DFT results

Zn2SeCl2 (I-4m2)
functional: r2SCAN+D4
heat of formation: -1.16 eV per atom

BaSbO3Se (R-3)
functional: DFT-r2SCAN
heat of formation: -1.92 eV per atom

RbC2O2 (I4/mmm)
functional: DFT-r2SCAN
heat of formation: -1.07 eV per atom

LaY2Si2 (Cmmm)
functional: DFT-r2SCAN
heat of formation: -0.65 eV per atom

KCu6Se6 (Fmmm)
functional: DFT-r2SCAN
heat of formation: -0.33 eV per atom

Li2PtH4 (I4/mmm)
functional: DFT-r2SCAN
heat of formation: -0.48 eV per atom

Ti5Ru7Sb3 (R3m)
functional: DFT-r2SCAN
heat of formation: -0.65 eV per atom

rhombohedral LaAlO3
functional: r2SCAN+rVV10
heat of formation: -3.69 eV per atom
lab value: formation enthalpy -3588 kJ/mol for La2Al2O6 (298 K)

CsLa3Te4 (R-3m)
functional: DFT-r2SCAN
heat of formation: -1.80 eV per atom

PbSe2 (I4/mcm)
functional: rev-vdW-DF2
heat of formation: -0.34 eV per atom

D019 Ni3Sn
functional: DFT-PBEsol
heat of formation: -0.22 eV per atom
lab value: formation enthalpy -99.6 kJ/mol (LT, 298 K, nominal composition Ni0.74Sn0.26, tin solution calorimetry)

Hf2N2Se (P63/mmc)
functional: DFT-HSE06
heat of formation: -1.79 eV per atom